Calculated properties

With r²SCAN, we obtain for La3AsN in No. 62 a calculated electronic band gap of 0.00 eV. With PBE0, we obtain for Mo3La2S12 in No. 113 an Eg (PBE0) of 2.38 eV.